DFT results

Si0.5Ge0.5(100)-(2×1), with one H on each dimer atom, F atom (in CF2; bonded to C; one of 2 alike) of reacted CF2 (inserted into a surface Ge-Si bond), coverage 0.82 per nm²
functional: HSE06 ΔSCF on r2SCAN+rVV10 geometries
remark: one random arrangement of the alloy; other products may be lower
F 1s XPS peak position on a binding-energy scale zeroed at the adsorbate-free surface's vacuum level and calibrated with one measured line: 690.65 eV

monoclinic HfO₂(1̄11) hydroxylated to 2.3 bridged and 2.3 terminal OH groups/nm², F atom (in CHF; bonded to C) of reacted CF2 (split into CHF (with H from the slab, on O) and F (on Hf)), adsorbed at an areal density of 0.76/nm²
functional: r2SCAN ΔSCF on r2SCAN+rVV10 geometries
remark: its lab check passed, but had no case like this; other products may be lower; less sure, as electrons probably drifted into a level that the hole pulls down
F 1s XPS peak position on a binding-energy scale zeroed at the adsorbate-free surface's vacuum level and calibrated with one measured line: 693.67 eV

α-cristobalite-type SiO₂(101) with 4.9 CH₃/nm² attached to surface silicon atoms, F atom (bonded to Si of the surface) of reacted NF3 (split into CH3F2N (with CH3 from the slab, with no bond to the surface) and F (on Si)), adsorbed at an areal density of 0.61/nm²
functional: PBEsol ΔSCF on r2SCAN+rVV10 geometries
remark: its lab check passed, but had no case like this; other products may be lower
F 1s XPS peak position on a binding-energy scale zeroed at the adsorbate-free surface's vacuum level and calibrated with one measured line: 691.49 eV

pristine Ru(0001), F atom (bonded to 3 Ru of the surface) of the adsorbed product of the step WF6 → WF5* + F*, adsorbed at an areal density of 0.99/nm²
functional: r2SCAN ΔSCF on r2SCAN+rVV10 geometries
remark: its lab check passed, but had no case like this; the product may have lower forms
EB(F 1s) (EF = 0, calibrated to one experimental line): 683.12 eV

bare Mo(110), F atom (bonded to W, and to Mo of the surface; one of 3 alike) of intact adsorbed WF6, coverage 0.89 per nm²
functional: PBEsol ΔSCF on r2SCAN+rVV10 geometries
remark: its lab check passed, but had no case like this; partly dissociated, with a bond stretched by over 18%; at best metastable, as a reacted form is lower
EB(F 1s) (EF = 0, calibrated to one experimental line): 684.84 eV

amorphous Al₂O₃ with 7.2 F atoms/nm², F atom (bonded to 2 Al of the surface) of reacted XeF2 (split into Xe (with no bond to the surface) and 2 × F (on Al)), adsorbed at an areal density of 0.90/nm²
functional: PBEsol ΔSCF on r2SCAN+rVV10 geometries
remark: its lab check passed, but had no case like this; one small patch, and a learned potential made the glass; the surface is metastable, as it has a lower form; other products may be lower
F 1s XPS peak position on a binding-energy scale zeroed at the adsorbate-free surface's vacuum level and calibrated with one measured line: 694.70 eV

Si(100)-(2×1):H,OH with one of each on every dimer and all OH along the same edge of the row, F atom (bonded to 2 Si of the surface) of reacted NF3 (split into N (on Si) and 3 × F (on Si)), adsorbed at an areal density of 0.85/nm²
functional: r2SCAN ΔSCF on r2SCAN+rVV10 geometries
remark: other products may be lower
F 1s XPS peak position on a binding-energy scale zeroed at the adsorbate-free surface's vacuum level and calibrated with one measured line: 691.84 eV

pristine Rh(111), F atom (bonded to 3 Rh of the surface) of reacted SF6 (split into F3S (on Rh) and 3 × F (on Rh)), adsorbed at an areal density of 1.01/nm²
functional: r2SCAN ΔSCF on r2SCAN+rVV10 geometries
remark: its lab check passed, but had no case like this; other products may be lower
EB(F 1s) (EF = 0, calibrated to one experimental line): 682.69 eV

NH₂/NH-terminated β-Si₃N₄(0001) with 6.0 NH₂ nm⁻² and 6.0 NH nm⁻², F atom (in F5H5HfN3W; bonded to W and Hf) of the adsorbed product of the step Hf-N-H* + WF6 → Hf-N-WF5* + HF (earlier: HfCl4 binds at N-H and loses Cl as HCl, then NH3 replaces the grafted group's Cl with NH2, releasing HCl (three times)), adsorbed at an areal density of 0.67/nm²
functional: r2SCAN ΔSCF on r2SCAN+rVV10 geometries
remark: its lab check passed, but had no case like this; the product may have lower forms
F 1s XPS peak position on a binding-energy scale zeroed at the adsorbate-free surface's vacuum level and calibrated with one measured line: 688.87 eV

non-crystalline HfO₂ layer over a non-crystalline InGa₃Zn₂O₈ underlayer, added F atom (bonded to 1 Ga at 1.92 Å, 1 Zn at 1.96 Å and 1 Hf at 2.60 Å; 0.8 Å into the amorphous InGa3Zn2O8 from the interface) at an O vacancy with added F (charge +1; 0.8 Å into the amorphous InGa3Zn2O8 from the interface) in a stack
functional: r2SCAN ΔSCF on HSE06 geometries
remark: atoms' shifts narrowly missed their lab check; one small model of the interface; includes a wider rearrangement of the stack
F 1s binding energy relative to the valence band maximum of amorphous InGa₃Zn₂O₈, calibrated to one measured peak: 684.22 eV

pristine W(110), F atom (in F3Si; bonded to Si) of reacted SiF4 (split into F3Si (on W) and F (on W)), adsorbed at an areal density of 0.88/nm²
functional: PBEsol ΔSCF on r2SCAN+rVV10 geometries
remark: its lab check passed, but had no case like this; other products may be lower
EB(F 1s) (EF = 0, calibrated to one experimental line): 685.83 eV

amorphous InGaZnO4 with 6.9 OH per nm², F atom (bonded to W; accepting an H bond from O; one of 4 alike) of intact adsorbed WF6, coverage 0.86 per nm²
functional: r2SCAN ΔSCF on r2SCAN+rVV10 geometries
remark: its lab check passed, but had no case like this; one small patch, and a learned potential made the glass; the surface is metastable, as it has a lower form; a bond of the surface opens
F 1s XPS peak position on a binding-energy scale zeroed at the adsorbate-free surface's vacuum level and calibrated with one measured line: 689.85 eV

ZrO₂(1̄11) (monoclinic, fluorinated, F coverage 18.0 nm⁻²), surface F atom (bonded to 2 Zr; 0.9 Å below the surface's top heavy atom; one of 9 alike)
functional: r2SCAN ΔSCF on r2SCAN+rVV10 geometries
remark: its lab check passed, but had no case like this; the surface is metastable, as it has a lower form
F 1s photoelectron peak position on a vacuum-referenced binding-energy scale calibrated with one experimental line: 691.89 eV

clean C54-TiSi₂(001), F atom (bonded to C; F-C 1.35 Å; one of 3 alike) of intact adsorbed hexafluoroacetylacetone (enol), adsorbed at an areal density of 0.64/nm²
functional: PBEsol ΔSCF on r2SCAN+rVV10 geometries
remark: its lab check passed, but had no case like this; the thin slab distorts; the surface is metastable, as it has a lower form
EB(F 1s) (EF = 0, calibrated to one experimental line): 688.01 eV

bare NiSi(010), in the setting Pnma, whose b is the shortest axis, F atom (in CF; bonded to C) of reacted CF2 (split into CF (on Ni and Si) and F (on Si)), coverage 0.89 per nm²
functional: RPBE ΔSCF on r2SCAN+rVV10 geometries
remark: its lab check passed, but had no case like this; the thin slab distorts; the surface is metastable, as it has a lower form; other products may be lower
EB(F 1s) (EF = 0, calibrated to one experimental line): 685.12 eV

clean MgO(100) slab, F atom (bonded to 2 Mg of the surface) of reacted F2 (split into 2 × F (on Mg)), adsorbed at an areal density of 0.71/nm²
functional: PBEsol ΔSCF on r2SCAN+rVV10 geometries
remark: its lab check passed, but had no case like this; other products may be lower
F 1s XPS peak position on a binding-energy scale zeroed at the adsorbate-free surface's vacuum level and calibrated with one measured line: 687.98 eV

clean RuAl(110) slab, F atom (in C4F3; bonded to C; F-C 1.31 Å; one of 2 alike) of reacted hexafluorobutadiene (split into 3 × F (on Al and Ru) and C4F3 (on Al and Ru)), adsorbed at an areal density of 1.00/nm²
functional: RPBE ΔSCF on r2SCAN+rVV10 geometries
remark: its lab check passed, but had no case like this; other products may be lower
EB(F 1s) (EF = 0, calibrated to one experimental line): 687.45 eV

clean NiAl(110) slab, F atom (bonded to Si; one of 2 alike) of intact adsorbed SiF2, adsorbed at an areal density of 1.08/nm²
functional: r2SCAN ΔSCF on r2SCAN+rVV10 geometries
remark: its lab check passed, but had no case like this
EB(F 1s) (EF = 0, calibrated to one experimental line): 685.50 eV

gaseous iodine pentafluoride (IF5), F atom (bonded to I; F-I 1.89 Å; one of 4 alike), molecule in isolation
functional: r2SCAN ΔSCF on r2SCAN+rVV10 geometries
F 1s photoelectron peak position on a vacuum-referenced binding-energy scale calibrated with one experimental line: 692.84 eV
F 1s binding energy shift relative to F bonded to H in gas-phase HF: -1.47 eV
initial-state term of ΔEB(F 1s) relative to F attached to H in HF gas: 1.01 eV
final-state term of ΔBE(F 1s) vs. gas-phase HF (reference F bonded to H): -2.48 eV

clean TiN(100) slab, F atom (bonded to Mo, and to Ti of the surface; one of 4 alike) of intact adsorbed MoF6, adsorbed at an areal density of 0.86/nm²
functional: r2SCAN ΔSCF on r2SCAN+rVV10 geometries
remark: its lab check passed, but had no case like this
EB(F 1s) (EF = 0, calibrated to one experimental line): 684.42 eV

pristine Al(111), F atom (in F5W; bonded to W, and to Al of the surface; one of 2 alike) of reacted WF6 (split into F5W (on Al) and F (on Al)), adsorbed at an areal density of 0.91/nm²
functional: r2SCAN ΔSCF on r2SCAN+rVV10 geometries
remark: its lab check passed, but had no case like this; other products may be lower
EB(F 1s) (EF = 0, calibrated to one experimental line): 684.75 eV